Computed values

crystal	space group	system	method	result
trigonal TiZrHf<sub>2</sub>N<sub>4</sub>	P3m1	(11-20) facet, 4.6 Å thick film	SOGGA	D(E) averaged from about 0.2 eV below to about 0.2 eV above E<sub>F</sub> 0.648 states/eV per atom
tetragonal AuY<sub>2</sub>Si<sub>2</sub>	P4/mbm	-	r2SCAN+rVV10	D(E) averaged from about 0.2 eV below to about 0.2 eV above E<sub>F</sub> 0.508 states/eV per atom
rhombohedral SnSrS<sub>3</sub>	R-3	(11-20) facet, 13.6 Å thick film	HSE06	ionisation energy 6.5 eV
orthorhombic Fe<sub>3</sub>N<sub>2</sub>	Pnma	-	HSE06	D(E) averaged from about 0.4 eV below to about 0.4 eV above E<sub>F</sub> 0.209 states/eV per atom; spin polarization ratio near the Fermi energy -52.29 %; maximum local spin moment 3.407 μB
orthorhombic Ni<sub>3</sub>CoSi<sub>8</sub>	Cmmm	neutral vacancy on the nickel sublattice (VNi) (site 2 of 2), 24-atom supercell	PBEsol	D(E) averaged from about 0.4 eV below to about 0.4 eV above E<sub>F</sub> 0.256 states/eV per atom
monoclinic Cu<sub>2</sub>FeSc<sub>8</sub>	C2/m	(110) facet, 13.4 Å thick film	LDA	work function 3.3 eV
samarium nickel germanide (SmNi2Ge2)	I4/mmm, #139	(100) face, 8.1 Å film	PBEsol	computed band gap E<sub>g</sub> 0.0 eV
tetragonal AuRbO	I4/mmm	-	optB88-vdW	C<sub>44</sub> 10.22 GPa; polycrystalline Poisson's ratio ν (Hill average) 0.312; longitudinal wave velocity of the polycrystalline aggregate 2.906 km s⁻¹; transverse acoustic velocity v<sub>T</sub> in polycrystalline form 1.519 km s⁻¹; θ<sub>D</sub> from the mean sound velocity 176.2 K